Computed values

Compound, Case, Functional, Lowest Wiberg bond order from Ga to the ligand's ring N, Highest Wiberg bond order from Ga to the ligand's ring N, Wiberg bond index (WBI) between Ga and the hydroxo ligand, Smallest Ga–O(water) Wiberg bond index (WBI), max. WBI(Ga–OH2)
aqueous [Ga(C2H3N3)2(OH)(H2O)3]²⁺, "octahedral, singlet, ligand bound by 2 ring N, protonated at ring N ×2; ligand, in any protonation state: 1,2,4-triazole", ωB97M-V/SMD//B3LYP-D4 with no outer waters, 0.42, 0.43, 0.66, 0.33, 0.35